MoKCs2BrF5 (I4mm, #107), ε_biax = +3% in the (001) plane; HSE; strain normal to the (001) plane -2.687 %
SrCr2C2 (strontium chromium carbide) (I4/mmm, #139), ε_biax = -1% in the (001) plane; r²SCAN; strain normal to the (001) plane 0.834 %
Mg2CdZn2S5 (magnesium cadmium zinc sulfide) (I-4m2, #119), ε_biax = -1.5% in the (001) plane; r²SCAN; strain normal to the (001) plane 1.903 %
ordered TlI0.5Cl0.5 (Amm2, #38), ε_biax = -1% in the (001) plane; rVV10; strain normal to the (001) plane 0.502 %
Ca-Mg-Zn-Al compound CaMgZn2Al (I-4m2, #119), ε_biax = +0.75% in the (001) plane; r²SCAN; strain normal to the (001) plane -0.796 %
GeSiC2 (P-4m2), -1.2% biaxial strain in the (001) plane; r²SCAN; strain normal to the (001) plane 0.791 %
Al2GeSe (I-42d), +1% biaxial strain in the (001) plane; r²SCAN; strain normal to the (001) plane -0.923 %
Sr2GeO4 (I4/mmm, #139), ε_biax = +1% in the (001) plane; r²SCAN; strain normal to the (001) plane -0.669 %
ordered Sc0.5Al0.5N (P-4m2, #115), ε_biax = +2% in the (001) plane; r²SCAN; strain normal to the (001) plane -2.644 %
TiGeO4 (I-4m2, #119), ε_biax = -2% in the (001) plane; r²SCAN; strain normal to the (001) plane 2.395 %
Au-Pt-Zn compound AuPt2Zn (I-4m2, #119), ε_biax = -3% in the (001) plane; r²SCAN; strain normal to the (001) plane 4.686 %
Ba3PtO4 (barium platinum oxide) (I4/mmm, #139), ε_biax = -1% in the (001) plane; r²SCAN; strain normal to the (001) plane 0.566 %
Hf-Ti-Zn-In compound HfTiZnIn (P4mm, #99), ε_biax = +2.4% in the (001) plane; r²SCAN; strain normal to the (001) plane -3.644 %
HfAg5 (P4/mmm), +1% biaxial strain in the (001) plane; r²SCAN; strain normal to the (001) plane -1.493 %
AlB3N4 (P-4m2, #115), ε_biax = +3.6% in the (001) plane; r²SCAN; strain normal to the (001) plane -1.906 %
NbZrGe2Sb2 (P4mm, #99), ε_biax = -1% in the (001) plane; r²SCAN; strain normal to the (001) plane 0.543 %
In2CdF4 (indium cadmium fluoride) (I4/mmm, #139), ε_biax = +1.2% in the (001) plane; r2SCAN+rVV10; strain normal to the (001) plane -1.051 %
Ni-Cu-Al compound Ni2Cu2Al (I4/mmm, #139), ε_biax = -1% in the (001) plane; r²SCAN; strain normal to the (001) plane 1.756 %
Ruddlesden–Popper Sr3Ti2O7 (I4/mmm), +0.8% biaxial strain in the (001) plane; r²SCAN; strain normal to the (001) plane -0.527 %
Ta2Si (tantalum silicide) (I4/mcm, #140), ε_biax = +1.5% in the (001) plane; r²SCAN; strain normal to the (001) plane -1.076 %
GaInAsSb (P4mm, #99), ε_biax = +0.75% in the (001) plane; r²SCAN; strain normal to the (001) plane -0.435 %
MgCd2HgS4 (magnesium cadmium mercury sulfide) (I-42m, #121), ε_biax = +1% in the (001) plane; r²SCAN; strain normal to the (001) plane -1.484 %
FeCo2Sb (iron cobalt antimonide) (I4/mmm, #139), ε_biax = -1.5% in the (001) plane; GGA-PBEsol; strain normal to the (001) plane 1.995 %
ordered AlP0.2Sb0.8 (I-4, #82), ε_biax = +2.4% in the (001) plane; r²SCAN; strain normal to the (001) plane -2.327 %